At the r²SCAN+D3(BJ) level, RbKLi2Se2 (P4mm, #99) (+3% biaxial strain in the (110) plane) shows an elastic strain energy of 7.878 meV atom⁻¹ and a direction-averaged in-plane stress σ_ip (positive for tension) of 1.576 GPa.

At the vdW-DF-cx level, Mg5S3SeTe (Imm2, #44) (+2.25% shear strain between [100] and [010]) shows an elastic strain energy of 0.424 meV atom⁻¹ and a τ of 0.237 GPa.

At the PET-OMat-S (machine-learned potential) level, Sn2Si2Ge (R3m) (-2.4% uniaxial strain along [0001], other dimensions held) shows an elastic strain energy of 5.557 meV atom⁻¹ and a longitudinal stress in uniaxial tension (+) or compression (−) of -2.782 GPa.

At the r2SCAN level, LaNbO4 (I41/a) (+1.6% biaxial strain in the (001) plane, other dimensions held) shows an elastic strain energy of 6.832 meV atom⁻¹ and a direction-averaged in-plane stress σ_ip (positive for tension) of 4.622 GPa.

At the rVV10 level, InSbS3 (C2/m, #12) (+1% biaxial strain in the (100) plane, other dimensions held) shows an elastic strain energy of 1.678 meV atom⁻¹ and a direction-averaged in-plane stress σ_ip (positive for tension) of 1.037 GPa.

According to SevenNet-0 (machine-learned potential), VCrNi8 (P4/m, #83) (+1.2% biaxial strain in the (001) plane) has an elastic strain energy of 1.339 meV atom⁻¹ and a direction-averaged in-plane stress σ_ip (positive for tension) of 1.639 GPa.

At the rigid-ion Morse (force field) level, rock salt strontium monoxide (-1.6% uniaxial strain along [111]) shows an elastic strain energy of 1.008 meV atom⁻¹ and a longitudinal stress in uniaxial tension (+) or compression (−) of -1.160 GPa.

At the PET-MAD-S 1.6 (machine-learned potential) level, Ir5Pt (Cmmm) (+2% biaxial strain in the (001) plane, other dimensions held) shows an elastic strain energy of 21.68 meV atom⁻¹ and a direction-averaged in-plane stress σ_ip (positive for tension) of 11.52 GPa.

At the r²SCAN+rVV10 level, ScAl3N4 (P3m1, #156) (-0.5% biaxial strain in the (0001) plane) shows an elastic strain energy of 0.682 meV atom⁻¹ and a direction-averaged in-plane stress σ_ip (positive for tension) of -1.889 GPa.

According to PET-MAD-S 1.6 (machine-learned potential), Ba2Zn2AsSbF2 (P4mm, #99) (-0.5% uniaxial strain along [100]) has an elastic strain energy of 0.141 meV atom⁻¹ and a longitudinal stress in uniaxial tension (+) or compression (−) of -0.397 GPa.

According to MACE-MPA-0 (machine-learned potential), TiAu4 (I4/m, #87) (+1.5% uniaxial strain along [100], other dimensions held) has an elastic strain energy of 2.107 meV atom⁻¹ and a longitudinal stress in uniaxial tension (+) or compression (−) of 2.515 GPa.

According to PET-MAD-S 1.6 (machine-learned potential), CdZn5S4Se2 (P3m1, #156) (+1.12% shear strain between [11-20] and [1-100]) has an elastic strain energy of 0.214 meV atom⁻¹ and a τ of 0.300 GPa.

According to r²SCAN+D3(BJ), NbOClBr2 (C2) (-2.4% uniaxial strain along [100], other dimensions held) has an elastic strain energy of 1.166 meV atom⁻¹ and a longitudinal stress in uniaxial tension (+) or compression (−) of -0.649 GPa.

According to r²SCAN+rVV10, HfZrPtSe6 (P3m1, #156) (+0.5% biaxial strain in the (0001) plane) has an elastic strain energy of 0.582 meV atom⁻¹ and a direction-averaged in-plane stress σ_ip (positive for tension) of 0.773 GPa.

At the PBEsol level, alpha′-digallium trisulfide (Cc, #9) (-1.5% uniaxial strain along [010]) shows an elastic strain energy of 0.810 meV atom⁻¹ and a longitudinal stress in uniaxial tension (+) or compression (−) of -0.818 GPa.

At the rev-vdW-DF2 level, Ca3SeC3 (P-6m2, #187) (-0.75% uniaxial strain along [0001]) shows an elastic strain energy of 0.411 meV atom⁻¹ and a longitudinal stress in uniaxial tension (+) or compression (−) of -0.968 GPa.

At the PET-MAD-S 1.6 (machine-learned potential) level, α-PbO2-type germanium(IV) oxide (+1.5% shear strain between [010] and [100]) shows an elastic strain energy of 1.114 meV atom⁻¹ and a τ of 2.590 GPa.

According to r2SCAN, Al3NAs2 (I-4m2, #119) (+1.5% uniaxial strain along [110]) has an elastic strain energy of 1.603 meV atom⁻¹ and a longitudinal stress in uniaxial tension (+) or compression (−) of 1.966 GPa.

According to r2SCAN, In5GaAs2Sb4 (C2) (+1.5% biaxial strain in the (001) plane) has an elastic strain energy of 3.705 meV atom⁻¹ and a direction-averaged in-plane stress σ_ip (positive for tension) of 1.232 GPa.

According to r2SCAN, GeSiC2 (R3m, #160) (+2.4% shear strain between [1-100] and [0001]) has an elastic strain energy of 2.490 meV atom⁻¹ and a τ of 2.850 GPa.

According to PBEsol, In3Al3Sb2As4 (P3m1) (-3% biaxial strain in the (11-20) plane, other dimensions held) has an elastic strain energy of 22.56 meV atom⁻¹ and a direction-averaged in-plane stress σ_ip (positive for tension) of -4.647 GPa.

At the SevenNet-l3i5 (machine-learned potential) level, hexagonal dilithium peroxide (+4.5% shear strain between [0001] and [11-20]) shows an elastic strain energy of 1.658 meV atom⁻¹ and a τ of 1.419 GPa.

According to PET-OMat-S (machine-learned potential), Y2IrSi (Amm2, #38) (-2% uniaxial strain along [001]) has an elastic strain energy of 1.863 meV atom⁻¹ and a longitudinal stress in uniaxial tension (+) or compression (−) of -1.316 GPa.

At the PBEsol level, chalcopyrite zinc silicon diphosphide (+1% biaxial strain in the (001) plane) shows an elastic strain energy of 1.424 meV atom⁻¹ and a direction-averaged in-plane stress σ_ip (positive for tension) of 1.366 GPa.